Relaxed structures from a DFT study of the reaction Ti(CH3)2Cp2* → Ti(cyclo[CCHCHCHCH])(CH3)2(Cp)* + H* on Si-terminated C54-TiSi2(111) precovered with 8.8 Cl per nm²

They can include metastable forms and reference structures, such as a clean host or a free molecule. Learned potentials proposed many of the starting structures, and made any amorphous part.

A slab (Cl16Si64Ti32), relaxed in rev-vdW-DF2 with the first 40 atoms held:
112
Lattice="13.9682 0 0 -5.9337 13.0041 0 0 0 27.5" pbc="T T F"
Si 10.981 0.555 6
Si 1.509 2.181 6
Si 6.006 3.806 6
Si 10.502 5.432 6
Si 1.03 7.057 6
Si 5.526 8.683 6
Si -3.946 10.308 6
Si 0.551 11.934 6
Si 8.08 1.548 6.934
Si -1.392 3.174 6.934
Si 3.104 4.799 6.934
Si 7.601 6.425 6.934
Si -1.871 8.05 6.934
Si 2.625 9.676 6.934
Si 7.122 11.301 6.934
Si -2.35 12.927 6.934
Ti 13.449 0.798 7.256
Ti 3.977 2.423 7.256
Ti 8.473 4.049 7.256
Ti -0.999 5.674 7.256
Ti 3.498 7.3 7.256
Ti 7.994 8.925 7.256
Ti -1.478 10.551 7.256
Ti 3.019 12.176 7.256
Ti 6.051 0.165 8.19
Ti 10.548 1.791 8.19
Ti 1.076 3.416 8.19
Ti 5.572 5.042 8.19
Ti 10.068 6.667 8.19
Ti 0.597 8.293 8.19
Ti 5.093 9.918 8.19
Ti -4.379 11.544 8.19
Si 1.948 1.04 8.512
Si 6.445 2.666 8.512
Si 10.941 4.291 8.512
Si 1.469 5.917 8.512
Si 5.965 7.542 8.512
Si -3.506 9.168 8.512
Si 0.99 10.793 8.512
Si 5.486 12.419 8.512
Si 8.529 0.439 9.447
Si 12.977 2.077 9.419
Si 3.527 3.69 9.446
Si 3.051 8.561 9.427
Si 7.532 10.22 9.437
Si -1.947 11.868 9.402
Si 8.033 5.331 9.462
Si -1.465 6.96 9.462
Si 3.399 11.047 9.646
Si 4.346 1.313 9.737
Si 8.806 2.915 9.719
Si -0.634 4.551 9.688
Si 3.867 6.155 9.731
Si 8.339 7.837 9.728
Si -1.143 9.474 9.685
Si 7.861 12.702 9.689
Si 1.444 2.296 10.544
Si 5.901 3.912 10.593
Si 10.428 5.525 10.583
Si 0.986 7.131 10.583
Si -3.95 10.382 10.556
Si 0.475 12.018 10.563
Si 5.482 8.719 10.663
Si 10.982 0.578 10.769
Ti 1.336 9.662 10.974
Ti 6.787 1.491 11.101
Ti 11.323 3.166 11.058
Ti 1.85 4.771 11.071
Ti 6.355 6.36 11.125
Ti 5.894 11.184 11.131
Ti -3.619 12.894 11.092
Ti -3.111 8.001 11.192
Ti 2.89 12.185 11.804
Ti 13.347 0.867 11.938
Ti -1.103 5.762 11.871
Ti 3.246 7.351 11.889
Ti 3.954 2.492 11.993
Ti 8.434 4.039 11.986
Ti 7.892 8.971 12.018
Si 3.754 9.847 12.028
Ti -1.521 10.572 11.972
Si 8.367 11.538 12.021
Si 4.733 0.017 12.099
Si -0.584 8.258 12.085
Si 9.262 1.619 12.221
Si -0.208 3.388 12.171
Si 8.75 6.568 12.199
Si 4.16 5.062 12.418
Si 1.57 1.83 12.885
Si -3.864 10.398 13.129
Si 10.714 4.557 13.227
Si 0.759 12.111 13.177
Cl 6.112 2.479 13.251
Si 1.008 5.996 13.291
Si 5.143 7.142 13.419
Si 6.538 5.098 13.452
Cl -2.628 6.758 13.538
Cl 6.289 10.093 13.503
Si 4.346 12.341 13.725
Cl 1.955 7.897 13.952
Cl 12.127 0.551 14.116
Cl -0.916 9.38 14.098
Cl 8.431 7.743 14.175
Cl 8.917 2.433 14.257
Cl 3.055 2.168 14.457
Cl 11.467 4.108 15.143
Cl 1.264 5.034 15.136
Cl -3.916 10.713 15.214
Cl 0.518 12.411 15.249
Cl 5.073 7.61 15.448
Cl 6.846 4.824 15.486
Cl 4.138 11.665 15.662
